{"compound": "CuAu-I ordered InGaAs2", "space_group": "P-4m2", "system": "(110) surface", "method": "r²SCAN+rVV10", "surface energy [J/m²]": 0.91}
{"compound": "MnZrO3(0001) slab", "space_group": "R-3", "method": "r2SCAN", "VBM depth below vacuum [eV]": 4.47}
{"compound": "ScTi4N5", "space_group": "Immm", "method": "r2SCAN", "elongation of the crystal's equilibrium form": 1, "flatness of the equilibrium crystal shape": 1.01, "average surface energy of the equilibrium crystal shape [J/m²]": 1.46, "formation energy at a particle size of 5 nm [eV per atom]": -1.846, "degree of sphericity of the equilibrium crystal habit": 0.81}
{"compound": "HfNb2Re", "space_group": "Immm", "method": "r2SCAN", "net magnetic moment μ [μB/atom]": 0.00}